Computed values

formula  space group  system  method  remark  result
Pt-Al compound PtAl2  Fm-3m  fluorite structure, [100] tension at a constant hydrostatic pressure of 4 GPa, other stress components relaxed, stress and strain relative to the hydrostatic state  r2SCAN  past the first instability in r2SCAN  enthalpy per atom at 55% tensile strain relative to zero strain 1113.5 meV/atom; enthalpy per atom at 57.5% tensile strain relative to zero strain 1197.8 meV/atom; enthalpy per atom at 60% tensile strain relative to zero strain 1281.1 meV/atom; enthalpy per atom at 62.5% tensile strain relative to zero strain 1362.8 meV/atom
Al-Sc compound Al3Sc  Pm-3m  L12 structure, P = 4 GPa held constant, [100] uniaxial tension, other stresses relaxed, stress and strain zeroed at the hydrostatic state  r2SCAN  past the first instability in r2SCAN  enthalpy per atom at 30% tensile strain relative to zero strain 487.6 meV/atom; enthalpy per atom at 32.5% tensile strain relative to zero strain 542.3 meV/atom; enthalpy per atom at 35% tensile strain relative to zero strain 596.1 meV/atom